First-principles data

r²SCAN+rVV10 run on polar orthorhombic (Pca21) ZrO2 with Ce on 3.12% of the cation sites, stress-free, one quasi-random Zr31CeO64 cell, uniform polarization reversal through the tetragonal structure (remark: this method missed its lab check; real films switch at far lower fields) finished: forward intrinsic coercive field (maximum-slope estimate from the switching path) = 9.8 MV/cm, intrinsic E_c from the steepest slope of the path (backward) = 9.8 MV/cm
HSE06 on r²SCAN geometries run on amorphous oxide with a metal composition of In:Ga:Zn = 3:1:2, Zn atom (neighbours O at 1.91, 1.94, 2.00 and 2.04 Å; nearest metal In at 3.05 Å; 4.03 Å from the defect) at interstitial H (charge 0; as H on metal; nearest metals Zn at 1.9 Å, In at 2.1 Å, In at 2.4 Å, Zn at 2.8 Å and In at 3.3 Å) (remark: a learned potential made the glass; the structure isn't a minimum in HSE06; the isotropic part lacks core polarization; this form is never the stable one in HSE06) finished: Fermi contact term a_iso for ⁶⁷Zn = -3.7 MHz, principal ⁶⁷Zn hyperfine coupling constant of smallest magnitude = -0.9 MHz, principal ⁶⁷Zn HFCC (middle in magnitude) = -4.4 MHz, zinc-67 principal hyperfine parameter A of largest magnitude = -5.7 MHz
LAK + defect scattering theory run on tantalum silicide (TaSi2) (P6222), Ti at the Si position (Ti_Si) (remark: not checked against measurements) finished: isotropic average of the dilute-limit defect resistivity per at.% = 40.6 μΩ cm per at.%
RPBE//r²SCAN+rVV10 run on hydroxylated α-cristobalite SiO2(101) (single silanols, 4.9 OH/nm²), reaction O-Zr(C5H5)(NMe2)2* + NH2 → O-Zr(C5H5)(NMe2)(NMeCH2)* + NH3 (hydrogen abstraction by a radical; following O-H* + ZrCp(NMe2)3 → O-Zr(C5H5)(NMe2)2* + HNMe2; the grafted Zr is bonded to one O of the surface), 1.63 nm² supercell (remark: not checked against measurements; no other adsorption site was searched) finished: adsorption energy prior to reaction (negative values indicate binding) = -0.07 eV
HISS run on As dangling bond (backed by one Al, one Ga and one In) with added F near the interface of Al2O3 on As-terminated In0.5Ga0.5As(001), 0.8 Å into In0.5Ga0.5As from its As-terminated (001) underside, which forms interface 2 with Al2O3 (remark: one site in one model; the defect moves or rebonds away from this site; the site was built around H, so may be tight; a lower structure may be missing; the passivant doesn't stay bonded at the defect; not checked against measurements) finished: final-minus-initial energy of the passivation reaction, exchanging atoms with molecular F2, at E_F = E_v + E_g/2 of In0.5Ga0.5As = -3.69 eV, passivation reaction energy (negative if exothermic) from HF, releasing 1/2 H2 (Fermi level at mid-gap of In0.5Ga0.5As) = -0.65 eV
r²SCAN on r²SCAN+rVV10 geometries run on Ru(0001) with a quarter monolayer of atomic oxygen adsorbed at hcp hollows in a (2×2) arrangement, intact adsorbed SiCl2, adsorbed at a surface density of 0.99 × 10¹⁴ per cm² (remark: a bond of the surface opens) finished: work function (WF) of the surface with the adsorbed species = 5.43 eV
r2SCAN meta-GGA run on R3m InGaZnO4 with 11.1% of the In atoms replaced by Ti (1.4×10²¹ cm⁻³), crystal with Ga and Zn in separate layers, periodic array of neutral dopants, at the undoped r2SCAN lattice, site symmetry m (remark: not checked against measurements) finished: total magnetic moment per dopant = 0.65 Bohr magnetons
ωB97M-V/C-PCM//B3LYP-D4 run on hydrolysis of the Si-Si bond in Si(OH)3-SiH3 (a cluster model of silicon) in aqueous solution, neat H₂O, associative path, 6 added explicit H₂O (remark: this method missed its lab check; in ωB97M-V/SMD it lies below a neighboring minimum, so is no barrier from that side) finished: activation free energy ΔG‡ from the isolated reactants to TS1 at 25 °C (H transfer with formation of the Si-O bond) = 79.2 kJ mol⁻¹
LAK run on TiRe (Pm-3m) (remark: not checked against measurements) finished: S_F, summed over both spins = 49.3 Å⁻², mean Fermi velocity v_F = 7.34 ×10⁵ m/s, DOS at E_F = 0.780 states/(eV atom)
r2SCAN meta-GGA run on low-temperature LaIr2Si2, cell and coordinates from the r²SCAN meta-GGA finished: mean Fermi velocity v_F = 6.50 ×10⁵ m/s
rev-vdW-DF2 run on dissociation of adsorbed CHCNH2 into adsorbed CCNH2 and H on the Ni/Si-terminated NiSi(111) surface finished: C-H bond length in the transition state (breaking bond) = 1.54 Å, ν‡ (magnitude of the imaginary frequency, fixed slab) = 1383 cm-1, net atomic Bader charges summed over the adsorbate in the transition state = -1.65 e, zero-point vibrational energy correction to the forward reaction barrier = -0.18 eV
scalar-relativistic LDA run on pair of neutral Sc and Se atoms in vacuum, lowest electronic state found, head-on collision, vs. center-of-mass energy (remark: not checked against measurements) finished: distance of closest approach at 1000 eV = 0.536 Å, distance of closest approach at 3000 eV = 0.3718 Å